Calculated properties

We ran PBEsol ΔSCF on r2SCAN+rVV10 geometries on a surface Mo atom (bonded to 10 Mo, and to O and 2 N of the adsorbate; level with the adsorbate-free surface's top heavy atom) beside intact adsorbed N2O on bare Mo(110) (coverage 0.89 per nm²) (remark: at best metastable, as a reacted form is lower) and found that its core-level Mo 3d5/2 binding energy (from the Fermi level, calibrated to one measured line) is 228.16 eV and its core-level Mo 3d5/2 binding-energy shift (relative to the substrate's own line) is 0.27 eV.